DFT results

- Al5 Ga1 Sb6 (space group R3, no. 146), neutral Sb<sub>Al</sub> (site 2 of 3), 48-atom supercell: DFT (r2SCAN) mean outward shift of the defect site's first shell of neighbours 0.269 Å, largest shift of a host atom 0.282 Å
- Mg6La2Ge3, (10-10) film, about 7 Å thick (on the ordered crystal's own axes), with Si for the outermost Ge: DFT (LDA) work function 3.96 eV
- Rh4 Ru1 (space group C2/m, no. 12), neutral V<sub>Rh</sub>, 30-atom supercell: hybrid DFT (HSE06) density of states within about 0.4 eV of the Fermi level 0.913 states/eV per atom
- RhNi2Zn3 (space group P4/mmm): vdW-DF3-opt2 density of states within about 0.2 eV of the Fermi level 0.344 states/eV per atom